{"formula": "As2O7Sn", "sg": "P21/c", "xc": "r2SCAN shifted to the HSE06 gap", "n∞": 1.73, "high-frequency relative permittivity": 3.00, "real part of the complex refractive index at 589 nm": 1.76, "optical birefringence (λ → ∞)": 0.018, "optical birefringence at 589 nm": 0.019, "νd": 44}